DFT results

Crystal, Symmetry, Method, Remark, Enthalpy of mixing ΔH_mix from the Fd3̄m end members Ni₂GeO₄ and Ni₂SiO₄ [meV per atom]
Ni4SiGeO8, F-43m, r²SCAN, doubtful: it includes the strain energy of another functional's geometry, 3.153